Calculated properties

monoclinic ordered Al₀.₇₅Ga₀.₂₅O [#5], -2% biaxial strain parallel to (001) by HSE06 -> theoretical minimum direct energy gap 3.545 eV, median optical excitation energy 8.772 eV, E_strained − E_unstrained 11.32 meV/atom, mean in-plane stress (negative in compression) -6.991 GPa
tetragonal Ba₄SbTe₂Br [#139] by HSE06 -> theoretical minimum direct energy gap 1.266 eV, isotropic shear modulus μ (Hill approximation) 16.07 GPa, isotropic Young's modulus in the Voigt–Reuss–Hill (VRH) scheme 40.23 GPa, elastic modulus C11 68.62 GPa, elastic modulus C12 9.06 GPa, elastic modulus C13 9.25 GPa
wurtzite zinc(II) sulfide by PBE0 -> theoretical minimum direct energy gap 4.042 eV [experiment: band gap = 3.91 eV (2H, 2 K, gap at Gamma)]
cubic Mg₆GeO₈ [#225] by HSE06 -> theoretical minimum direct energy gap 6.244 eV
rhombohedral Ga₄B₃N₆P [#160], lattice parameters set to Al₄B₃N₆P values by LDA -> theoretical minimum direct energy gap 1.341 eV
cubic SrCaOsH₆ [#216] by HSE06 -> theoretical minimum direct energy gap 3.853 eV
tetragonal CuZnHgBS₄ [#82] by PBE0 -> theoretical minimum direct energy gap 2.605 eV
monoclinic Mg₃CdZn₂Te₆ [#8] by HSE06 -> theoretical minimum direct energy gap 2.437 eV